ordered Sn0.5Ge0.5 (P3m1, trigonal) by r2SCAN meta-GGA → length of lattice vector a 4.332 Å, unit-cell parameter c 10.71 Å
Ti2WAl9 (P4/mmm, tetragonal) by GGA-PBEsol → length of lattice vector a 3.965 Å, unit-cell parameter c 11.67 Å
CsK3Br4 (Im-3m), Se substituting for Br, 6.25% Se by GGA-PBE → length of lattice vector a 8.292 Å, mean dopant–neighbour distance over the 8 closest atoms 3.589 Å, change in average atomic volume 0.043 %
KB3H3 (Fm-3m, cubic), sodium substituting for potassium, 1 in 8 by GGA-PBEsol → length of lattice vector a 8.638 Å, mean dopant–neighbour distance over the 24 closest atoms 3.081 Å, change in average atomic volume -2.209 %